{"compound": "zinc-blende ZnS", "space_group": "No. 216", "method": "PBEsol", "lattice parameter along the a axis [Å]": 5.358, "crystal density [g/cm^3]": 4.207, "average nearest-neighbour interatomic distance [Å]": 2.320, "average bond length from S to its 4 closest atoms [Å]": 2.320, "experiment": "a = 5.41 Å (cubic, 300 K), density 4.087 g/cm³ (cubic, 298 K)"}
{"compound": "HfZrCO (11-20) surface", "space_group": "No. 160", "system": "d_slab = 6.5 Å", "method": "r2SCAN", "electronic DOS in a window of about ±0.2 eV centered on the Fermi energy [states/eV per atom]": 0.522}
{"compound": "Sb4AsTe4Br", "system": "sheet", "method": "PBEsol", "calculated largest gap near EF [eV]": 0.640, "calculated HOMO-LUMO energy gap ΔEHL [eV]": 0.640}
{"compound": "palladium", "method": "PBE+SOC", "electronic DOS in a window of about ±0.2 eV centered on the Fermi energy [states/eV per atom]": 2.174, "⟨vF⟩ [10⁵ m/s]": 2.732}
{"compound": "GeAsSe", "system": "neutral Ge-on-As antisite in a sheet, 24-atom cell", "method": "rSCAN", "cell spin magnetic moment [μB]": 1, "largest on-site spin moment [μB]": 0.164}
{"compound": "ordered Mg3As0.5P1.5", "space_group": "No. 166", "method": "PBEsol", "directional harmonic mean hole mass ⟨1/mh*⟩⁻¹ [m₀]": 0.504, "shear modulus (VRH average) [GPa]": 37.78, "Young's modulus E in the Hill approximation [GPa]": 93.13, "max. Γ phonon freq. (computed cell) [1/cm]": 377.3, "polycrystalline Poisson's ratio ν (Hill average)": 0.232, "polycrystalline longitudinal sound velocity [km/s]": 6.746}
{"compound": "ordered Si0.5Sn0.5", "space_group": "No. 156", "system": "magnesium dopant on a tin site (site 4 of 6), substitution level 1/18", "method": "PBEsol", "electronic DOS in a window of about ±0.4 eV centered on the Fermi energy [states/eV per atom]": 0.157}
{"compound": "InAl2N2P", "space_group": "P3m1", "method": "PBEsol", "mean atomic volume [Å³/atom]": 15.2}
{"compound": "HfTi4N5", "space_group": "R-3m", "method": "PBEsol", "electronic DOS in a window of about ±0.4 eV centered on the Fermi energy [states/eV per atom]": 0.401}
{"compound": "Janus SnSSe", "system": "sheet, 1-layer", "method": "PBE+D3(BJ)", "remark": "doubtful", "ionization potential [eV]": 6.30}
{"compound": "wurtzite magnesium telluride (11-20) surface", "space_group": "No. 186", "system": "d_slab = 16.0 Å", "method": "PBEsol", "average nearest-neighbour interatomic distance [Å]": 2.758, "distance between the top and bottom atomic planes of the slab [Å]": 14.07, "shortest nearest-neighbor distance [Å]": 2.713}
{"compound": "lithium nitrate", "space_group": "No. 167", "method": "PBE", "calculated energy band gap [eV]": 3.00}